DFT results

Formula & System & Theory & Remark & Result \\
\hline
unpassivated silicon (100) in the p(2×2) tilted-dimer structure & surface Si atom (bonded to 3 Si, and to O of the adsorbate; 0.3 Å below the adsorbate-free surface's top heavy atom) beside intact adsorbed Co(CO)3(NO), coverage 0.85 per nm² & r2SCAN ΔSCF on r2SCAN+rVV10 geometries & its lab check passed, but had no case like this & Si 2p3/2 core-level binding energy (CLBE, from the surface's pre-adsorption vacuum level, aligned to one measured peak) 104.97 eV; binding energy offset of the silicon 2p3/2 photoemission peak from the substrate's own peak 0.73 eV; initial-state component of the Si 2p3/2 binding energy shift with respect to the substrate line 0.58 eV; Si 2p3/2 final-state shift vs. the substrate line 0.15 eV \\
amorphous SiO2 with 4.1 Si-CH3 per nm² & surface Si atom (bonded to 2 O and C, and to Cl of the adsorbate; 1.9 Å below the adsorbate-free surface's top heavy atom) beside reacted BCl3 (split into CH3BCl2 (with CH3 from the slab, with no bond to the surface) and Cl (on Si)), coverage 0.69 per nm² & HSE06 ΔSCF on r2SCAN+rVV10 geometries & its lab check passed, but had no case like this; one small patch, and a learned potential made the glass; other products may be lower & Si 2p3/2 core-level binding energy (CLBE, from the surface's pre-adsorption vacuum level, aligned to one measured peak) 107.55 eV; binding energy offset of the silicon 2p3/2 photoemission peak from the substrate's own peak -0.56 eV \\